Computed values

Compound, Case, Method, Remark, Initial-state contribution to the Ga 1s binding energy shift from the average over Ga atoms in the defect-free film [eV], "ΔEB(Ga 1s, initial state) with respect to the same site in the defect-free cell [eV]"
non-crystalline In–Ga–Zn oxide with [In]:[Ga]:[Zn] = 1:2:1, "Ga atom (bonded to 4 O; 3.86 Å from the defect) at interstitial H (charge -1; as H on metal; nearest metals Zn at 1.8 Å, In at 1.9 Å, Zn at 2.8 Å, Ga at 3.0 Å and Zn at 3.2 Å)", DFT-r2SCAN, "not checked against measurements; a learned potential made the glass; usually not the lowest form at this charge; includes a lasting rearrangement of the glass; without the cell's charged background, about 0.2 eV higher per unit of positive charge; with the core hole its sign may differ", -0.23, -0.04